PBEsol run on La₅CaS₈ in I4̄ (remark: without LO-TO splitting) finished: highest zone-center phonon frequency = 275 cm⁻¹
PBEsol run on NaCsTeSe in P3m1 finished: volume = 39 Å³ per atom
HSE06+D3(BJ) run on LaH2Br in R-3m, on the lattice of LaH2I finished: calculated band gap = 3.2 eV
WC run on NiPd₂Sc in P4/mmm, FM finished: net magnetic moment = 0.1 μB per atom
PET-OMAD-S (machine-learned potential) run on SrAuAs in P-6m2, -2.4% biaxial strain in the (0001) plane finished: energy relative to the unstrained cell = 16.91 meV/atom, mean in-plane stress, positive in tension = -4.817 GPa
HSE06 run on In₃MgCa₃Sr in R3m, R3m chemical order, 50% hetero-pairs finished: density of states within about 0.4 eV of the Fermi level = 0.420 states/eV per atom
r2SCAN run on Ir₃NbTaCa in I4/mmm (remark: doubtful: it includes the strain energy of another functional's geometry) finished: formation energy = -0.5 eV per atom
PBEsol run on Al₂HgCu₂S₅ in Cc finished: volume = 19 Å³ per atom
AM05 run on MgZn5S6 in C222, -3% uniaxial strain along [001], other dimensions held finished: hole mass (harmonic mean over directions) = 0.454 m_e
HSE12s run on C₂MgN₂Se₂ in P2₁/c, pressure: 1.5 GPa finished: calculated smallest direct gap = 4.083 eV
PBEsol run on Rh₅Co₃ in P4/mmm finished: net magnetic moment = 0.6 μB per atom
PBEsol run on FeAg₂GeSe₄ in Pmn2₁ (remark: not the ground state) finished: formation energy = -0.1 eV per atom [observed: FeAg2GeSe4 (phase not stated): formation enthalpy -228.7 kJ/mol (298 K, first of two phase regions, EMF of galvanic cells)]
HSE06 run on SnCdTi₆ in Pmm2 finished: density of states within about 0.2 eV of the Fermi level = 0.455 states/eV per atom
PET-OMAD-S (machine-learned potential) run on Ga₅Pd in I4/mcm, shear strain of +6.75% between the [110] and [001] directions finished: energy relative to the unstrained cell = 4.858 meV/atom, shear stress = 1.286 GPa
EAM (force field) run on CuZrMg₂ in I4/mmm finished: elastic constant C44 = 52.95 GPa, Poisson's ratio (Hill average) = 0.340, longitudinal speed of sound in a polycrystal = 5.219 km/s, transverse speed of sound in a polycrystal = 2.572 km/s, elastic Debye temperature = 322.9 K
AK13 run on zinc oxide (ZnO) in P3m1 finished: onset of strong absorption (10 per μm) = 3.584 eV, reflectance at 589 nm = 12.15 %, refractive index at 589 nm = 2.040, extinction coefficient at 589 nm = 0.216, refractive index at 193 nm = 1.896, extinction coefficient at 193 nm = 0.329 [observed: ZnO (phase not stated): refractive index 2.01 (at 589 nm, hexagonal)]
rVV10 run on ferrocene (C₁₀H₁₀Fe) in P2₁/c, pressure: 4 GPa finished: volume = 8 Å³ per atom
HISS run on Cu₂Ag₂EuBaGe₄ in C222, [001] axis strained uniaxially by +2% finished: spin polarisation near the Fermi level = 0.00 %, largest spin moment on one atom = 6.968 μB
r2SCAN run on CdBa₃O₄ in Amm2 finished: volume = 20 Å³ per atom
SevenNet-0 (machine-learned potential) run on TiHgCu₂S₂Se₂ in Fmm2 (remark: without LO-TO splitting) finished: highest zone-center phonon frequency = 378 cm⁻¹
MACE-MPA-0 (machine-learned potential) run on BeCd₅S₃Te₃ in Cm finished: volume = 28 Å³ per atom
MACE-MPA-0 (machine-learned potential) run on AlCuW in Imma (remark: without LO-TO splitting) finished: highest zone-center phonon frequency = 503 cm⁻¹
MACE-MPA-0 (machine-learned potential) run on Nb₆C in P3̄1m, with the lattice vectors of Zr₆C finished: elastic constant C11 = -36.80 GPa, elastic constant C12 = 145.9 GPa, elastic constant C13 = 61.68 GPa, elastic constant C33 = 100.8 GPa, elastic constant C44 = -6.33 GPa
r2SCAN+rVV10 run on Fe3SnTe2 in P63/mmc finished: formation energy = 0.0 eV per atom